Computed values

Within optB88-vdW//rev-vdW-DF2, the reaction Ti(NH3)Cl* → Ti(NH2)Cl* + H* on N/Ti-terminated TiN(100) (remark: this method puts whole depositions too far uphill) is found to have a reaction energy (each species adsorbed separately) of -0.92 eV.

Within optB88-vdW//rev-vdW-DF2, the reaction Ru(dmbd)(CO)3(g) + 1/2 (CH3)3CNH2(g) → Ru(s) + 3/2 dmbd(g) + 3/2 CO2(g) + 1/2 HCN(g) (dmbd: 2,3-dimethylbutadiene) (remark: this method missed its lab check, putting depositions too far uphill) is found to have an electronic reaction energy of 0.81 eV, a reaction free energy with each gas at 1 bar (200 °C) of -0.56 eV, a reaction free energy with each gas at 1 bar (300 °C) of -0.83 eV and a reaction free energy with each gas at 1 bar (400 °C) of -1.09 eV.

Within r2SCAN meta-GGA, V_O defect in the interface region of a-ZrO2 on a-Al2O3 (a-ZrO2 side, 5.4 Å from interface 1, site with 3 Zr nearest neighbors) (remark: one site in one model; shallow levels aren't counted; a lower structure may be missing) is found to have a stable charge with the Fermi level at the VBM of amorphous ZrO2 of 2 e and a stable charge with the Fermi level at the CBM of amorphous ZrO2 of 0.00 e.

Ir(acac)3 adsorbed on Ir(111) precovered with 3.7 NH per nm² (1.61 nm² cell, acac: acetylacetonate) was studied in RPBE//rev-vdW-DF2 (remark: the same calculation in rev-vdW-DF2 missed its lab check on clean surfaces; the search may have missed a lower arrangement of the layer), where its adsorption energy (negative if bound) equals 0.35 eV.

the gas-phase dissociative ionization e⁻ + InMe2(acac) → InMe(acac)⁺ + CH3 + 2 e⁻ (acac: acetylacetonato) was studied in r2SCAN-D4//ωB97X-D3(BJ) (remark: not checked against measurements), where its thermochemical threshold energy at 0 K equals 8.38 eV.

The reaction Si-H* + SiH3Me → Si-SiH2Me* + H2 (SiH3Me = methylsilane) on Si(110):H with one Si–H bond per top-layer atom (1.25 nm² supercell, gas pressure 10 Pa) was studied in transition-state theory on rev-vdW-DF2//r2SCAN+rVV10 (remark: this method missed its lab check on sticking probabilities; a lower path may exist), where its Arrhenius activation energy of the reaction from the adsorbed state (250 °C) equals 2.34 eV, its log10 of the rate constant of the reaction from the adsorbed state in s⁻¹ (250 °C) equals -10.7, its log10 of the reverse rate constant in s⁻¹ (250 °C) equals -12.4 and its log10 of the reaction probability per collision (250 °C) equals -24.2.

Interstitial Zr (Zr_i) diffusion in o-HfO2 (space group Pca21, orthorhombic) (path: the lowest for long-range travel along one line, charge +4) was studied in HSE06 hybrid DFT (remark: depends on the cell's size; a rival form or path lies close; not checked against measurements), where its migration volume (positive if pressure raises the barrier) equals -4.8 Å³, its slope of the migration barrier with tensile biaxial strain in the (001) plane equals 105 meV/% and its slope of the migration barrier with tensile strain under uniaxial stress along [100] equals 44 meV/%.

Within LAK on r2SCAN geometries, an O atom (bonded to 3 In and 1 Ga; to 4 In without the defect; 2.51 Å from the defect) at interstitial H (charge -1; as a hydroxyl; nearest metals In at 2.5 Å, In at 2.7 Å, Zn at 2.7 Å, In at 2.8 Å and Ga at 3.0 Å) in amorphous indium gallium zinc oxide with an atomic ratio of In:Ga:Zn = 2:1:1 (remark: such values missed their lab check; a learned potential made the glass; metals trap two of the electrons, and in HSE06 such forms are almost never as stable as charge +1; includes a lasting rearrangement of the glass) is found to have a quadrupole coupling C_Q of ¹⁷O of 1.22 MHz.